Computed values

With PBEsol ΔSCF on r2SCAN+rVV10 geometries, we obtain for a surface W atom (bonded to 10 W, and to N and Sn of the adsorbate; 0.1 Å above the adsorbate-free surface's top heavy atom; one of 3 alike) beside reacted Sn(NMe2)4 (split into C4H12N2Sn (on W) and 2 × C2H6N (on W)) on pristine W(110) (coverage 0.88 per nm²) (remark: its lab check passed, but had no case like this; other products may be lower) a core-level W 4f7/2 binding energy (from the Fermi level, calibrated to one measured line) of 31.30 eV and a core-level W 4f7/2 binding-energy shift (relative to the substrate's own line) of -0.09 eV.